BaZrO3-based perovskite alloy with 1 La on the Ba sublattice and 1 N on the O sublattice per 8 formula units, lowest arrangement found, stress-free, space group C2 | DD-PBE0 on r2SCAN+rVV10 geometries (remark: not checked against measurements) | calculated energy gap: 4.14 eV
OsSi in #221, suspended (100)-oriented film, 1.03 nm in thickness,, 7 atomic layers, both faces Si-terminated, 300 K, current along [011] | r2SCAN (remark: not checked against measurements; magnetic here, unlike the bulk, perhaps spuriously; functionals differ widely on its moments) | ballistic conductance per unit width at E − E_F = -0.2 eV: 8.22 G₀/nm | ballistic conductance per unit width at E − E_F = -0.1 eV: 7.77 G₀/nm | ballistic conductance per unit width at E − E_F = +0.1 eV: 7.90 G₀/nm | ballistic conductance per unit width at E − E_F = +0.2 eV: 8.01 G₀/nm
hafnon (HfSiO4), (Ti_Hf + Vac_O) complex, charge +1, spin 1/2, about Cs symmetry, nucleus: Si with 4 O at 1.63 to 1.65 Å, 3.56 Å from the atom with the most spin | HSE06 | Voronoi spin population of the atom: 0.002 electrons | net s-electron spin within the atom's projector augmented-wave sphere: 0.001 electrons | PAW-sphere p spin population of the atom: 0.001 electrons
C in Fd-3m, Al on C's site next to Al on C's site, charge +1, spin 1/2, about Cs symmetry, nucleus: C with 4 C at 1.50 to 1.56 Å, 1.5 Å from the atom with the most spin | r2SCAN on HSE06 geometries | Voronoi spin population of the atom: 0.003 electrons
single Mo adatom on the W(110) surface alloy with 25 at.% Ge in the outermost layer | transition-state theory on PBEsol (remark: not checked against measurements; the adatom is metastable, as it's lower once it enters or rearranges the surface; the added element's arrangement is assumed; the prefactor is assumed, and may be tenfold off) | hop frequency per pathway in the easiest direction at 25 °C: 0.0046 s⁻¹ | hop frequency per pathway in the easiest direction at 100 °C: 6.4 s⁻¹ | hop frequency per pathway in the easiest direction at 250 °C: 26000 s⁻¹ | hop frequency per pathway in the easiest direction at 400 °C: 2.8e+06 s⁻¹
an O vacancy near the interface of SiO2 on Si3N4 (model 2), 2.2 Å into the amorphous SiO2 from interface 1, at a site bonded to 2 Si | HSE06 (remark: one site in one model) | net spin moment of the cell at charge +2: 0.00 μ_B | R_min(Si-Si) across the vacancy (charge +2): 4.35 Å
m-HfO2, Tc replacing Hf, charge 0, spin 3/2, about C1 symmetry, nucleus: O with 1 Tc at 1.93 Å and 2 Hf at 2.06 to 2.16 Å, 1.93 Å from the atom with the most spin | HSE06 | oxygen-17 hyperfine interaction tensor eigenvalue closest to zero: -4.02 MHz | ¹⁷O principal hyperfine coupling constant (middle by magnitude): 5.91 MHz | oxygen-17 hyperfine interaction tensor eigenvalue farthest from zero: -6.10 MHz | core contribution to the ¹⁷O Fermi contact term: 3.85 MHz
reaction CO2* → CO* + O* on Rh(211) precovered with 9.4 CO per nm², 1.07 nm² cell | RPBE//rev-vdW-DF2 | reverse barrier height, E_b,rev, from products at infinite separation on the surface: 0.92 eV | energy of the activated complex relative to the reactant in the gas phase: 2.52 eV
amorphous multicomponent oxide with In, Ga and Zn cations in a mole ratio of 4:1:1, O atom (bonded to 3 In and 1 Zn; 2.62 Å from the defect) at an O vacancy (charge +2; the missing O was bonded to 3 In; nearest metals In at 2.3 Å, In at 2.5 Å, In at 2.8 Å, In at 3.0 Å and In at 3.1 Å) | r2SCAN (remark: such values missed their lab check; a learned potential made the glass) | C_Q (e²qQ/h) of ¹⁷O: -3.55 MHz | electric field gradient asymmetry parameter: 0.71
Re in #194, in tension along [2-1-10], other stresses relaxed | r2SCAN (remark: in r2SCAN the structure is unstable, or nearly so, even before it's strained; the structure may change to another form before the highest stress) | relative change in volume ΔV/V_0 under 15.6% tensile strain: 3.1 % | relative change in volume ΔV/V_0 under 16.2% tensile strain: 3.1 % | relative change in volume ΔV/V_0 under 17.5% tensile strain: 3.0 %
alpha-Al2O3, (Hf_Al + Vac_Al) complex, charge 0, spin 1, about C1 symmetry, nucleus: Al with 6 O at 1.82 to 1.98 Å, 1.93 Å from the atom with the most spin, mean of 2 alike | r2SCAN on HSE06 geometries (remark: the isotropic part lacks core polarization) | isotropic hyperfine parameter a for ²⁷Al: -10.5 MHz | ²⁷Al anisotropic hyperfine constant b (A∥ = a + 2b): 0.52 MHz
amorphous In-Ga oxide (In:Ga = 1:2), In atom (bonded to 7 O; 3.54 Å from the defect) at an O vacancy holding one H (charge -1; as H on metal; the missing O was bonded to 2 Ga; nearest metals Ga at 1.4 Å, Ga at 1.7 Å, Ga at 2.6 Å, In at 2.9 Å and In at 3.5 Å) | r2SCAN (remark: not checked against measurements; a learned potential made the glass; metals trap two of the electrons, and in HSE06 such forms are almost never as stable as charge +1; without the cell's charged background, about 0.2 eV higher per unit of positive charge; with the core hole its sign may differ) | initial-state ΔBE(In 1s) vs. the In mean in the defect-free film: -0.25 eV | initial-state contribution to the In 1s binding energy shift, referenced to the same atom with no defect present: -0.14 eV
the reaction CH3CH2I* → CH3CHI* + H* on Ru(0001) precovered with 1.3 dmpd per nm², 1.59 nm² cell, dmpd: 2,4-dimethylpentadienyl | RPBE//rev-vdW-DF2 (remark: not checked against measurements) | ΔE_rxn (species adsorbed separately): 0.38 eV
(111)-oriented polar orthorhombic ZrO2 (space group Pca2_1) between short-circuited (0001)-oriented ruthenium electrodes, 6 cation planes thick, hcp Ru strained to fit the film, abrupt single-domain model, polarization counted from cubic fluorite, with 1/2 O removed and 1/2 F added for each outermost cation at its top interface | PBEsol with a finer k-mesh on r2SCAN+rVV10 geometries (remark: not checked against measurements) | energy asymmetry between the polar states, E(P_up) − E(P_down): -0.14 J m-2
SiCl4* → SiCl3* + Cl* on the Ni-terminated (100) surface of δ-Ni2Si (b < a < c setting) with 5.7 CO/nm² preadsorbed, 1.05 nm² cell | r2SCAN+rVV10//rev-vdW-DF2 (remark: the same calculation in rev-vdW-DF2 missed its lab check on clean surfaces' barriers; the layer rearranges into a higher form than its reference, and a lower one may exist; any barrier to entering the layer is left out) | energy of the activated complex relative to the reactant in the gas phase: 0.07 eV
wurtzite AlN, (Zn_Al + Vac_Al) complex, charge -1, spin 3/2, about Cs symmetry, nucleus: N with 2 Al at 1.83 to 1.84 Å and 1 Zn at 1.97 Å, with the most spin | HSE06 | ¹⁴N isotropic hyperfine coupling constant: 10.6 MHz | nitrogen-14 anisotropic hyperfine parameter (A∥ − a)/2: 11.9 MHz | e²Qq/h (¹⁴N): 5.25 MHz | asymmetry parameter η: 0.10 | Voronoi spin population of the atom: 0.797 electrons | net s-electron spin within the atom's projector augmented-wave sphere: 0.021 electrons
C on O's site with added H near the interface of amorphous HfO2 on amorphous InGaZnO4, 3.1 Å into the amorphous InGaZnO4 from interface 1 | r2SCAN (remark: one site in one model; one charge is only metastable; the passivant doesn't stay bonded at the defect; includes a wider rearrangement of the stack; its depth differs with its charge; the same calculation in HSE06 missed its lab check) | +3/+2 trap level above the valence band edge of amorphous InGaZnO4: 3.23 eV
C diffusion along the Σ11 [1-10] symmetric tilt boundary with a (113) boundary plane in fcc Cu | RPBE (remark: the same calculation in r2SCAN missed its lab check) | activation energy Q for diffusion parallel to [1-10], incl. any defect formation: 1.11 eV | activation energy Q for diffusion parallel to [33-2], incl. any defect formation: 1.21 eV | activation energy in the easiest direction minus the bulk value: 0.05 eV | Q_gb − Q_v + E_seg (minimum over directions, E_seg < 0 for segregation): -0.49 eV
Si3H8* → SiH3SiH2SiH2* + H* step on PtSi(011) with Si termination, axes b < a < c, and 5.1 F per nm² preadsorbed, 1.58 nm² cell | optB88-vdW//rev-vdW-DF2 (remark: the same calculation in rev-vdW-DF2 missed its lab check on clean surfaces' barriers; any barrier to entering the layer is left out) | energy of the activated complex relative to the reactant in the gas phase: -0.17 eV
gas-phase dissociative electron attachment e⁻ + FeCpMe(CO)2 → FeMe(CO)2 + Cp⁻ | r2SCAN-D4//ωB97X-D3(BJ) (remark: not checked against measurements; the double hybrid and the other functionals disagree; a ground state's spin is unsure) | thermochemical reaction threshold ΔE(0 K): 2.28 eV
amorphous In-Ga oxide (In:Ga = 1:5), O atom (bonded to 1 In and 2 Ga; 2.89 Å from the defect) at interstitial H (charge -1; as H on metal; nearest metals Ga at 1.5 Å, In at 2.2 Å, Ga at 2.7 Å, Ga at 3.1 Å and Ga at 3.2 Å) | LAK on r2SCAN geometries (remark: such values missed their lab check; a learned potential made the glass; usually not the lowest form at this charge) | C_Q (e²qQ/h) of ¹⁷O: 4.87 MHz
Ru migration along the Ti-terminated Cu(111)/TiN(111) coincidence interface, matched at 4:3 surface cells, rotated by 30°, TiN strained by -2.4% and -2.4% | r2SCAN (remark: this method missed its lab check; an idealized interface) | E_m of the Ru–vacancy complex on Cu sites, ∥ [-101]: 0.76 eV | E_m of the Ru–vacancy complex on Cu sites, ∥ [1-21]: 0.76 eV
anatase TiO2 in I41/amd, Co on Ti's site, charge -1, spin 2, about Cs symmetry, nucleus: Ti with 6 O at 1.87 to 2.00 Å, 3.78 Å from the atom with the most spin | r2SCAN on HSE06 geometries (remark: hardly checked against measurements for such a metal; in a test radical the isotropic part was over 25% off the all-electron value) | isotropic hyperfine parameter a for ⁴⁷Ti: -1.22 MHz | axial component of the ⁴⁷Ti hyperfine tensor, (A∥ − a_iso)/2: -0.25 MHz
otherwise H-covered Si(110), band of the twist of GeH2 bonded to Ge and Si (one mode per cell) at the reacting site after the step Ge2H6(g) → Ge2H5* + H* (at two bonded surface atoms (bare Si and bare Si)), 1.3 nm² cell | r2SCAN+rVV10 (remark: the product may have lower forms) | wave number (harmonic): 642 cm-1 | harmonic band position after H → D exchange: 465 cm-1
Si–Cl bond-breaking reaction in water between HF and the Si(SiH3)3–Cl cluster model of halogen-etched Si, 6 further explicit waters, etchant at 1 mol/L, associative path | r2SCAN-D4/SMD//B3LYP-D4 (remark: this method missed its lab check; no saddle was found, so a constrained structure stands in for it) | activation free energy from the separated reactants to the first transition state (Si–F bond formation) at 25 °C: 29.5 kJ mol⁻¹ | G_rel(TS2) at 25 °C (Si–Cl bond rupture, isolated reactants = 0): 8.3 kJ mol⁻¹
zinc-blende GaAs in #216, As_i center, net spin 1 μB at charge 0 and 0 μB at charge -1, in a metastable form at charge 0 | HISS (remark: such values missed their lab check) | luminescence band width at 0 K for capture of a hole by the defect with charge -1: 0.11 eV
N_1 on Hf(0001) | RPBE (remark: not checked against measurements; the program warned about an electronic state; the slab's magnetism may be an artefact) | adsorption energy referenced to the isolated gas-phase atom (negative if bound): -7.813 eV
reaction Ir(EtCp)(cod)* → Ir(cyclo[CCH2CH2CHCHCH2CH2CH])(EtCp)* + H* on Ir(100), cod: 1,5-cyclooctadiene | harmonic transition-state theory on optB88-vdW//rev-vdW-DF2 (remark: the same calculation in rev-vdW-DF2 missed its lab check on barriers; an adsorbate's ring lies on the surface, and has nearly left its metal) | log10 of the site-normalized backward rate constant in s⁻¹ at unit coverages, 300 °C: -20.2
amorphous In-Ga-Zn oxide (In:Ga:Zn = 1:4:1), O atom (bonded to 3 Ga; 1.98 Å from the defect) at interstitial H (charge +1; as a hydroxyl; nearest metals Zn at 2.4 Å, Ga at 2.6 Å, In at 2.7 Å, Ga at 2.9 Å and Ga at 3.3 Å) | HSE06 on r2SCAN geometries (remark: such values missed their lab check; a learned potential made the glass) | C_Q (e²qQ/h) of ¹⁷O: 4.88 MHz
gaseous Fe(C17H23)2 (C17H23 has SMILES CC(C)(C)c1c[c-](C(C)(C)C)c2ccccc12), from the crystal with space group P21/c, 4 formula units per primitive cell | r2SCAN on an unrelaxed geometry taken from a crystal | S = 1 − S = 0 energy difference: 77 kJ mol⁻¹ | S = 2 − S = 0 energy difference: 143 kJ mol⁻¹
β-Si3N4(10-10) after adsorption of 6.0 hydrogen atoms per nm² on the clean surface, reaction H(g) → H(surface), 1.32 nm² cell | rev-vdW-DF2//r2SCAN+rVV10 (remark: not checked against measurements; a rebuilt layer, which a real surface needn't reach) | mean reaction energy between zero coverage and this coverage: -3.96 eV
amorphous Ga-Zn oxide (Ga:Zn = 1:1), O atom (bonded to 2 Ga and 2 Zn; 3.33 Å from the defect) at interstitial H (charge +1; as a hydroxyl; nearest metals Ga at 2.4 Å, Zn at 2.7 Å, Ga at 2.8 Å, Zn at 2.8 Å and Ga at 3.4 Å) | LAK on r2SCAN geometries (remark: such values missed their lab check; a learned potential made the glass) | C_Q (e²qQ/h) of ¹⁷O: 1.91 MHz